Calculated properties

[r2SCAN] Fe6 O18 Sr5 (R3m): V/N = 12.3 Å³/atom
[r2SCAN] Ba2 Bi1 La1 O6 (C2/m): V/N = 17.1 Å³/atom
[PBE] Cs5Na3Se4 (R3): V/N = 43.3 Å³/atom
[r²SCAN+rVV10] La2C6Sb (P-3m1): V/N = 15.9 Å³/atom
[r2SCAN] As1 In1 Y2 (R-3m), NM calculation: V/N = 27.3 Å³/atom
[PBE] Hf1 Ti3 (Pm-3m): V/N = 18.7 Å³/atom
[HSE06] Na1 O1 Tl1 (P4/nmm): V/N = 20.0 Å³/atom
[r2SCAN] Al4 Ti3 Zr9 (P-6m2): V/N = 19.9 Å³/atom
[r2SCAN] Fe8 Pt1 (R-3): V/N = 12.2 Å³/atom
[r2SCAN] As7 Ba2 Cu3 Fe6 (Imm2): V/N = 19.3 Å³/atom
[r2SCAN] Li1 O6 Ta1 W1 (P-421m): V/N = 11.4 Å³/atom
[r2SCAN] B2 Co8 Lu1 Th1 (Cmmm): V/N = 12.3 Å³/atom